## LuSiO in #166
SevenNet-0 (machine-learned potential) results
bulk modulus: 133 GPa

## ordered Hf0.2Ti0.8S2 in #164, (0001) in-plane biaxial strain of +3%
rev-vdW-DF2 results
energy relative to the unstrained cell: 16.90 meV/atom
mean in-plane stress, positive in tension: 4.512 GPa

## Pd5Co in #155, at 6 GPa
BLYP results
density of states within about 0.2 eV of the Fermi level: 1.279 states/eV per atom
spin polarisation near the Fermi level: -67.07 %
largest spin moment on one atom: 2.133 μB

## Hf2GaRbO6 in #123, (110) in-plane biaxial strain of +1.5%
GGA-PBEsol results
mean in-plane stress, positive in tension: 4.701 GPa

## Cd8Ni in #139
r²SCAN results
volume: 19.8 Å³/atom

## Ca3Mg2Cu2As4 in P-3m1
GGA-PBEsol results
median energy of the optical transitions: 3.022 eV

## ruthenium in #225, +1% (111) biaxial strain, out-of-plane dimension fixed
GGA-PBEsol results
theoretical band gap: 0.00 eV
expt.: unstrained Ru (phase not stated): band gap 0 eV (a metal, no gap)

## SnFe5 in #164
DFT-LDA results
net moment: 1.75 μB/atom

## CoCu8 in I4/mmm
OFR2 results
net moment: 0.18 μB/atom

## Cs5AuO2Se in P4/mmm
GGA-PBEsol results
shear modulus (Hill average): 8.25 GPa
Young's modulus (Hill average): 21.98 GPa
elastic constant C11: 37.80 GPa
elastic constant C12: 8.55 GPa
elastic constant C13: 13.87 GPa

## Al5Pt3Ti in #44, uniaxially strained by +1% along [100]
WC results
density of states within about 0.2 eV of the Fermi level: 0.590 states/eV per atom

## GaSrSiH in #156, +2.4% (10-10) biaxial strain, out-of-plane dimension fixed
GGA-PBEsol results
energy relative to the unstrained cell: 7.301 meV/atom
mean in-plane stress, positive in tension: 2.848 GPa